DFT results

When oxygen on a monolayer of Pd on Ru(0001) at +1.2% strain is calculated with BEEF-vdW (VASP), the O chemisorption energy at 1/4 ML is -0.753 eV, the differential O chemisorption energy (1/4 → 1/2 ML) is 0.035 eV, the adsorbate-induced work function change at 1/4 ML is 0.95 eV and the ν(O–surface) at 1/4 ML coverage is 406 cm⁻¹. When O/Pt/Pt/Ag(111) at -3.7% strain is calculated with PET-MAD (a learned potential), the O chemisorption energy at 1/4 ML is -2.15 eV, the differential O chemisorption energy (1/4 → 1/2 ML) is -1.46 eV, the ΔE$_{ads}$(O, 1/2 → 1 ML) is -0.171 eV and the ν(O–surface) at 1/4 ML coverage is 450 cm⁻¹. We ran PET-MAD (a learned potential) on oxygen on a monolayer of Al on Ir on Pd(111) at +8% strain and found that its O chemisorption energy at 1/4 ML is -5.35 eV, its differential O chemisorption energy (1/4 → 1/2 ML) is -5.72 eV, its ΔE$_{ads}$(O, 1/2 → 1 ML) is -6.05 eV and its ν(O–surface) at 1/4 ML coverage is 487 cm⁻¹. We ran r²SCAN (our DFT code, four layers) on the O/Pt(111) system at an applied strain of -3.5% and found that its O chemisorption energy at 1/4 ML is -0.862 eV and its differential O chemisorption energy (1/4 → 1/2 ML) is -0.655 eV. We ran PET-MAD (a learned potential) on an oxygen adlayer on a Tc(0001) slab at +5% strain with the second metal layer replaced by W and found that its O chemisorption energy at 1/4 ML is -4.84 eV, its differential O chemisorption energy (1/4 → 1/2 ML) is -4.70 eV, its ΔE$_{ads}$(O, 1/2 → 1 ML) is -3.94 eV and its ν(O–surface) at 1/4 ML coverage is 482 cm⁻¹. We ran HSE06 (our DFT code) on O adsorbed on monolayer Al on Ag(111) and found that its O chemisorption energy at 1/4 ML is -4.04 eV, its differential O chemisorption energy (1/4 → 1/2 ML) is -4.85 eV, its ΔE$_{ads}$(O, 1/2 → 1 ML) is -5.76 eV and its adsorbate-induced work function change at 1/4 ML is 0.03 eV. When atomic oxygen on the Re(0001) surface is calculated with r²SCAN (our DFT code, free layers: 2, k points: 12, layers: 4), the O chemisorption energy at 1/4 ML is -3.84 eV, the differential O chemisorption energy (1/4 → 1/2 ML) is -3.72 eV, the adsorbate-induced work function change at 1/4 ML is 0.10 eV and the ν(O–surface) at 1/4 ML coverage is 540 cm⁻¹. When the O/Nb(110) system at an applied strain of +1% is calculated with r²SCAN (our DFT code, four layers), the O chemisorption energy at 1/4 ML is -5.06 eV, the differential O chemisorption energy (1/4 → 1/2 ML) is -4.82 eV, the adsorbate-induced work function change at 1/4 ML is -0.18 eV and the ν(O–surface) at 1/4 ML coverage is 477 cm⁻¹. When O adsorbed on monolayer Cd on Au(111) under +10% strain is calculated with PET-MAD (a learned potential), the O chemisorption energy at 1/4 ML is -2.75 eV, the differential O chemisorption energy (1/4 → 1/2 ML) is -2.56 eV, the ΔE$_{ads}$(O, 1/2 → 1 ML) is -0.734 eV and the ν(O–surface) at 1/4 ML coverage is 296 cm⁻¹. When oxygen on +2.7%-strained Pt_ML/Ir/Os(0001) is calculated with PET-MAD (a learned potential), the O chemisorption energy at 1/4 ML is -1.99 eV, the differential O chemisorption energy (1/4 → 1/2 ML) is -1.38 eV, the ΔE$_{ads}$(O, 1/2 → 1 ML) is -0.308 eV and the ν(O–surface) at 1/4 ML coverage is 439 cm⁻¹. We ran the mean of r²SCAN and BEEF-vdW on the O/Ir(111) system at an applied strain of +3.5% and found that its O chemisorption energy at 1/4 ML is -1.93 eV, its differential O chemisorption energy (1/4 → 1/2 ML) is -1.43 eV, its ΔE$_{ads}$(O, 1/2 → 1 ML) is -0.858 eV, its adsorbate-induced work function change at 1/4 ML is 0.03 eV and its energy change on swapping the surface and subsurface layers under oxygen is 0.00 eV per atom. We ran r²SCAN (VASP, four layers) on O adsorbed on monolayer Re on Pd(111) under -4% strain and found that its O chemisorption energy at 1/4 ML is -3.31 eV, its differential O chemisorption energy (1/4 → 1/2 ML) is -3.19 eV, its ΔE$_{ads}$(O, 1/2 → 1 ML) is -2.87 eV, its adsorbate-induced work function change at 1/4 ML is -0.05 eV and its ν(O–surface) at 1/4 ML coverage is 570 cm⁻¹.